{"formula": "MgZr3N", "sg": "Pm-3m", "xc": "DFT (r2SCAN)", "heat of formation [eV atom⁻¹]": -0.80}
{"formula": "SnP2O7", "sg": "P212121", "xc": "r²SCAN+rVV10", "D_calc [g/cm3]": 3.59, "energy above the convex hull of competing phases [meV per atom]": 47, "atomization energy per atom [eV atom⁻¹]": 5.28}
{"formula": "Pt6ZnAl", "sg": "P4/mmm", "case": "(112) slab", "xc": "DFT (r2SCAN)", "surface formation energy [J/m2]": 1.67}
{"formula": "B2O3", "sg": "R-3c", "xc": "hybrid DFT (HSE06)", "calculated min. direct gap [eV]": 7.00}
{"formula": "Sc2Hf2ZrGe3", "sg": "Cmcm", "case": "(110) surface", "xc": "DFT (r2SCAN)", "surface formation energy [J/m2]": 1.72}
{"formula": "LaFeGe2O7", "sg": "P3121", "xc": "r²SCAN+U", "cell volume per atom [A^3/atom]": 13.8}
{"formula": "HgCd3In8Se16", "sg": "P-4m2", "xc": "r²SCAN+rVV10", "D_calc [g/cm3]": 6.11, "energy above the convex hull of competing phases [meV per atom]": 4, "atomization energy per atom [eV atom⁻¹]": 3.14}
{"formula": "Be2TiO4", "sg": "R-3", "xc": "DFT (r2SCAN)", "heat of formation [eV atom⁻¹]": -3.04}
{"formula": "YNi", "sg": "Cmcm", "xc": "r²SCAN, from the Fermi surface", "directionally averaged Drude plasma energy [eV]": 4.36}
{"formula": "Sc15Zr21B4C36", "sg": "P4mm", "xc": "DFT (r2SCAN)", "heat of formation [eV atom⁻¹]": -0.79}
{"formula": "Sm3BCN4", "sg": "Imm2", "case": "(010) slab", "xc": "DFT (r2SCAN)", "E_vac − EF [eV]": 2.94}
{"formula": "Cs2AgAlF6", "sg": "Fm-3m", "xc": "hybrid DFT (HSE06)", "cell volume per atom [A^3/atom]": 16.9}
{"formula": "La3CO2", "sg": "P-3m1", "xc": "DFT (r2SCAN)", "cell volume per atom [A^3/atom]": 18.7}
{"formula": "Sb2Se3", "sg": "P21/c", "xc": "the study of doping limits (r²SCAN+rVV10, against HSE06's band edges)", "n-type Fermi-level limit below EC [eV]": 0.11}
{"formula": "VP2O7", "sg": "C2/c", "xc": "r²SCAN+U", "heat of formation [eV atom⁻¹]": -2.44}
{"formula": "Au2Cd3", "sg": "P-3m1", "case": "(01-11) slab", "xc": "RPBE", "remark": "relaxed again to a volume 8% larger than its try's", "DFT-RPBE adsorption energy E_ads of O [eV]": 1.67, "E_ads of OOH (RPBE) [eV]": 4.01, "RPBE adsorption energy of O relative to that of OOH [eV]": -2.34}
{"formula": "ordered AlSb0.5As0.5", "sg": "P63mc", "xc": "r²SCAN+rVV10", "heat of formation [eV atom⁻¹]": -0.38}
{"formula": "Ti3Co4Be7Si", "sg": "R-3m", "case": "(01-18) slab", "xc": "DFT (r2SCAN)", "surface formation energy [J/m2]": 2.26}
{"formula": "Rh4PdCu4Zn7Ge2", "sg": "P4/mmm", "xc": "DFT (r2SCAN)", "cell volume per atom [A^3/atom]": 13.1}
{"formula": "La4Rh7Ga6", "sg": "Im-3m", "xc": "DFT (r2SCAN)", "D_calc [g/cm3]": 8.73, "energy above the convex hull of competing phases [meV per atom]": 91, "atomization energy per atom [eV atom⁻¹]": 4.97, "DOS at EF [per eV per atom]": 0.50}
{"formula": "strontium dioxide", "sg": "I4/mcm", "xc": "DFT (r2SCAN)", "heat of formation [eV atom⁻¹]": -1.96, "measured": "SrO2 (I4/mmm): formation enthalpy -153.6 kcal/mol (298 K)"}
{"formula": "alpha-lithium ditellurite", "xc": "hybrid DFT (HSE06)", "calculated min. direct gap [eV]": 4.60}
{"formula": "Ca8Mn15SiBP15", "sg": "P1", "case": "(01-1) slab", "xc": "DFT (r2SCAN)", "remark": "may be polar", "surface formation energy [J/m2]": 1.21}
{"formula": "Y9CN5F6", "sg": "Cm", "xc": "DFT (r2SCAN)", "shear modulus [GPa]": 81, "Young's modulus of elasticity [GPa]": 200}
{"formula": "TlMg3In5Te12", "sg": "I-4", "xc": "r²SCAN+rVV10", "heat of formation [eV atom⁻¹]": -0.56}
{"formula": "Li4Sc3Zr7Co8Cu3Sn6Sb4", "sg": "Cm", "xc": "DFT (r2SCAN)", "net magnetization [μB/atom]": 0.00}
{"formula": "Fe3Rh2Al", "sg": "P4/mmm", "case": "(103) slab", "xc": "DFT (r2SCAN)", "E_vac − EF [eV]": 4.75}
{"formula": "Sb3O4F7", "sg": "P21/m", "xc": "the study of doping limits (r²SCAN+rVV10, against HSE06's band edges)", "E_pin(p-type) − E_VBM [eV]": 2.01}
{"formula": "Pb2ZnNiO6", "sg": "R3", "xc": "r²SCAN+U", "cell volume per atom [A^3/atom]": 12.1}
{"formula": "TiTcGe", "sg": "P-62m", "xc": "DFT (r2SCAN)", "heat of formation [eV atom⁻¹]": -0.68}
{"formula": "W4ReSi10", "sg": "I4/m", "case": "H_i defect", "xc": "DFT (r2SCAN)", "binding energy of a single interstitial H atom [eV]": -1.92, "volume change on inserting one H atom [Å³]": 3.8, "net cell magnetic moment change ΔM for one added H atom [μ_B]": 0.00}
{"formula": "RbBiO3", "sg": "Pnma", "xc": "r²SCAN, with faces that a learned potential relaxed and DFT didn't", "energy of formation of a 5 nm nanocrystal based on surface slabs optimised with an ML potential instead of DFT [eV atom⁻¹]": -1.110}